Computed values

Crystal, System, Theory, Remark, Result
"amorphous mixed oxide of indium, gallium and zinc in the atomic proportions 2:1:1", "In atom (bonded to 5 O at 2.08 to 2.19 Å) (the higher in coupling of 2 such), undefected host, quenched structure no. 1", HSE06 on r2SCAN geometries, "such values missed their lab check, which had only other elements; a learned potential made the glass", quadrupole coupling C_Q of ¹¹⁵In -151 MHz
parallel-stacked bilayer MoSe2 along the AbA BcB → AbA CaC sliding path, "under a normal load of 8 GPa, stacking sequence read from the bottom, uppercase = anion", rev-vdW-DF2, not checked against measurements; sensitive to the choice of valence shells, sliding barrier 67.49 meV per unit cell; sliding barrier per area 7.183 meV/Å²; peak interlayer shear stress 1887 MPa
amorphous GaZnO_x (Ga/Zn = 5/1), "Zn atom (bonded to 4 O at 1.92 to 2.05 Å), undefected host, quenched structure no. 2", DFT (r2SCAN), such values missed their lab check; a learned potential made the glass, quadrupole coupling C_Q of ⁶⁷Zn 44.0 MHz; field-gradient asymmetry η 0.18
the reaction Zn(C2H5)2Cl* → Zn(C2H5)Cl* + C2H5* on Ru(0001), -, harmonic transition-state theory on rev-vdW-DF2, this method missed its lab check on barriers; a reactant or product has no intact minimum; further bonds break past the saddle, log10 of the forward rate constant in s⁻¹ (200 °C) 12.2; log10 of the forward rate constant in s⁻¹ (300 °C) 12.4; log10 of the forward rate constant in s⁻¹ (400 °C) 12.5
gaseous Mo(NtBu)2H2⁻, "doublet, anion of: bis(tert-butylimido)dihydridomolybdenum", ωB97X-D3(BJ), -, zero-point energy 7.211 eV
gas-phase dissociative electron attachment e⁻ + nHexNH2 → CH3CH2CH2CH2CH2CH2⁻ + NH2, parent molecule: hexylamine, PBE0-D3(BJ)//ωB97X-D3(BJ), not checked against measurements, thermochemical threshold energy at 0 K 3.62 eV
"H-covered Si(111) surface, apart from the reacting sites", "reaction BH3(g) → BH2* + H* (dissociative adsorption) at two neighbouring top atoms (bare Si and bare Si), 1.15 nm² supercell", r2SCAN+rVV10, not checked against measurements, adsorption energy before reaction (negative if bound) -1.26 eV; reaction energy (from the separated reactants to the product) -2.31 eV
reaction CH2CCHCCH* + O* → CHCCHCCH* + OH* on the Mo(110) surface, -, RPBE//rev-vdW-DF2, not checked against measurements, reaction energy (each species adsorbed separately) 0.44 eV